Simulation summary

We ran RPBE on the (1 0 0) surface plane of orthorhombic RuSeTe in Pmn21 (7.9 Å thick film) (remark: doubtful: it includes the strain energy of another functional's geometry) and found that its surface energy is 0.94 J/m2. When the (0 1 0) surface plane of monoclinic Sn2Si3CGe4 in Cm (5.8 Å thick film) is calculated with r²SCAN+D3(BJ) (remark: doubtful: it includes the strain energy of another functional's geometry), the surface energy is 0.98 J/m2. When the (1 1 0) surface plane of orthorhombic MnCoPd2 intermetallic in Pmmm (8.9 Å thick film) is calculated with DFT-r2SCAN (remark: doubtful: it includes the strain energy of another functional's geometry), the surface energy is 1.43 J/m2. We ran SevenNet-0 (machine-learned potential) on the (0001) surface plane of rhombohedral LaOF in R-3m (20.1 Å thick film) and found that its surface energy is 0.81 J/m2. We ran DFT-PBE on the (1 0 0) surface plane of monoclinic ordered In0.5Ga0.5As in C2 (21.1 Å thick film) and found that its surface energy is 0.49 J/m2. When the (10-11) surface plane of hexagonal titanium cobalt germanide TiCo6Ge6 in P6/mmm (3.8 Å thick film) is calculated with PET-OMat-S (machine-learned potential), the surface energy is 1.35 J/m2. When the (1 0 0) surface plane of orthorhombic Cd2Hg3SeTe4 in Imm2 (9.1 Å thick film) is calculated with DFT-PBEsol, the surface energy is 0.21 J/m2. We ran DFT-PBEsol on the (1 0 0) surface plane of orthorhombic ordered Ta0.5Nb0.5N in Imm2 (5.9 Å thick film) and found that its surface energy is 3.27 J/m2. When the (0001) surface plane of hexagonal Ti in P6/mmm (9.3 Å thick film) is calculated with PET-OMat-S (machine-learned potential), the surface energy is 1.77 J/m2. In the lab, Ti (P63/mmc) shows a mean surface energy of 1.7 J/m². We ran rev-vdW-DF2 on the (0 0 1) surface plane of rocksalt LaSb in Fm-3m (9.8 Å thick film) (remark: doubtful: it includes the strain energy of another functional's geometry) and found that its surface energy is 0.66 J/m2. When the (11-20) surface plane of gray As (9.5 Å thick film) is calculated with DFT-PBEsol (remark: doubtful: it includes the strain energy of another functional's geometry), the surface energy is 0.73 J/m2. When the (1 1 0) surface plane of rocksalt AgCl (9.6 Å thick film) is calculated with DFT-PBEsol, the surface energy is 0.39 J/m2. We ran PET-MAD-S 1.6+D3(BJ) (machine-learned potential) on the (100) surface of BiAlO3 in C2/m (11.8 Å film) and found that its surface energy is 0.43 J/m2. We ran SCAN on the (0 0 1) surface plane of monoclinic NaSbO2 in C2/c (8.7 Å thick film) (remark: doubtful: it includes the strain energy of another functional's geometry) and found that its surface energy is 0.47 J/m2. When the (0 0 1) surface plane of orthorhombic ordered Mg0.6Zn0.4O in Immm (22.7 Å thick film) is calculated with PET-OMAD-S (machine-learned potential), the surface energy is 1.66 J/m2. When the (11-20) surface plane of trigonal In3NPAs in P3m1 (7.9 Å thick film) is calculated with DFT-PBEsol, the surface energy is 0.43 J/m2. When the (100) surface of Hf2CSi in Imm2 (6.2 Å film) is calculated with DFT-r2SCAN, the surface energy is 1.82 J/m2. When the (1 1 0) surface plane of orthorhombic ordered Cd0.5Hg0.5Te in Pmc21 (11.9 Å thick film) is calculated with DFT-PBEsol, the surface energy is 0.18 J/m2. When the (1 1 0) surface plane of chalcopyrite CuAlS2 (5.7 Å thick film) is calculated with DFT (LDA), the surface energy is 0.72 J/m2. When the (100) surface of Na3PSe4 in P-421c (14.7 Å film) is calculated with DFT-PBE, the surface energy is 0.21 J/m2. We ran SevenNet-0 (machine-learned potential) on the (1 1 0) surface plane of cubic W in Im-3m (6.7 Å thick film) and found that its surface energy is 4.14 J/m2. As measured, W (Im-3m) has a mean surface energy of 2.9 J/m² (crystal-vapor). When the (100) surface of In3Al2P5 in I-4m2 (4.0 Å film) is calculated with DFT-PBE (remark: doubtful: it includes the strain energy of another functional's geometry), the surface energy is 0.55 J/m2. When the (1 0 0) surface plane of tetragonal ThOSe in P4/nmm (4.0 Å thick film) is calculated with SevenNet-l3i5 (machine-learned potential), the surface energy is 0.48 J/m2. When the (1 1 0) surface plane of monoclinic TaTiAl8 intermetallic in P2/m (7.6 Å thick film) is calculated with EAM (force field), the surface energy is 1.10 J/m2. When the (10-10) surface plane of NiAs-type RhBi (3.6 Å thick film) is calculated with SevenNet-l3i5 (machine-learned potential), the surface energy is 0.73 J/m2. We ran DFT-PBEsol on the (1 1 0) surface plane of monoclinic KHS in P21/m (9.5 Å thick film) and found that its surface energy is 0.12 J/m2. We ran DFT-PBEsol on the (110) surface of AgTaS3 in Cmcm (13.0 Å film) and found that its surface energy is 0.92 J/m2. When the (11-20) surface plane of rhombohedral ordered Mg0.5Zn0.5O in R-3m (4.5 Å thick film) is calculated with DFT-PBE (remark: doubtful: it includes the strain energy of another functional's geometry), the surface energy is 2.07 J/m2. We ran DFT-PBE on the (1 1 0) surface plane of tetragonal RuNiAl2 intermetallic in P4/mmm (8.4 Å thick film) (remark: doubtful: it includes the strain energy of another functional's geometry) and found that its surface energy is 1.90 J/m2. When the (11-20) surface of ScGaN2 in P3m1 (5.0 Å film) is calculated with PW91 (remark: doubtful: it includes the strain energy of another functional's geometry), the surface energy is 1.61 J/m2. We ran MACE-MPA-0 (machine-learned potential) on the (1 0 0) surface plane of monoclinic lithium hafnium oxide Li2HfO3 in C2/m (14.0 Å thick film) and found that its surface energy is 0.56 J/m2. When the (11-20) surface plane of trigonal indium aluminum phosphide InAl2P3 in P3m1 (4.0 Å thick film) is calculated with PBEsol+D3(BJ) (remark: doubtful: it includes the strain energy of another functional's geometry), the surface energy is 0.97 J/m2.